First-principles data

RPBE ΔSCF on r2SCAN+rVV10 geometries run on Ru(0001)-p(2×2)-O (θ = 1/4, hcp sites), surface Ru atom (bonded to 9 Ru, and to Cl of the adsorbate; 1.2 Å below the adsorbate-free surface's top heavy atom; one of 3 alike) beside the adsorbed product of the step HfCl4 → HfCl3* + Cl*, coverage 0.99 per nm² (remark: its lab check passed, but had no case like this; the product may have lower forms) finished: core-level Ru 3d5/2 binding energy (from the Fermi level, calibrated to one measured line) = 279.74 eV, core-level Ru 3d5/2 binding-energy shift (relative to the substrate's own line) = -0.26 eV